| Crystal | Space group | System | Theory | Result |
|---|---|---|---|---|
| LuCoSn | Pnma, orthorhombic | - | r²SCAN | volume 19.8 A^3/atom |
| ordered Zr2Sn0.5Si0.5 | P4/mcc, tetragonal | Sn-119 Moessbauer spectrometry | r²SCAN | δ_IS (Sn, rel. to CaSnO3 or SnO2) 1.74 mm/s; Sn Mössbauer ΔE_Q -1.43 mm/s; EFG tensor eigenvalue V_zz for Sn 17.3 ×10²¹ V/m²; EFG asymmetry (Sn) 0.00 |
| Na2SnF4 | C2/c, monoclinic | - | r²SCAN | EFG tensor eigenvalue V_zz for Na 1.04 ×10²¹ V/m²; EFG asymmetry (Na) 0.58; magnitude of e²qQ/h at the Na site 2.60 MHz; highest zero-field quadrupole resonance frequency of the Na nuclei 1.37 MHz; EFG tensor eigenvalue V_zz for Sn -26.2 ×10²¹ V/m²; EFG asymmetry (Sn) 0.32 |
| AgGaI4 | I-4 | - | r²SCAN | r²SCAN energy gap without spin-orbit interaction 2.66 eV |
| MgZrPt6 | P4/mmm, tetragonal | - | r²SCAN | real part ε_1 of the complex permittivity for 633 nm light 8.6; imaginary permittivity ε″ at 633 nm 29 |
| Ca6Ag2AuN | P2_1/c, monoclinic | - | r²SCAN | Bader volume averaged over Ca sites 16.4 Å³; Bader volume averaged over Ag sites 50.6 Å³; Bader volume averaged over Au sites 44.9 Å³; Bader volume averaged over N sites 22.6 Å³ |
| beryllium oxide | P6_3/m, hexagonal | - | r2SCAN with spin–orbit coupling | spin-orbit-induced spin splitting in the valence band 0.00 meV; valence-band spin-splitting coefficient α 0.00 eV Å; conduction band spin-splitting energy 0.00 meV; k-linear conduction-band spin-splitting coefficient 0.00 eV Å |
| FeRh4Zn2Ge | P4/mmm, tetragonal | - | r²SCAN | Bader volume averaged over Fe sites 10.2 Å³; Bader volume averaged over Rh sites 15.9 Å³; Bader volume averaged over Zn sites 10.2 Å³; Bader volume averaged over Ge sites 12.1 Å³ |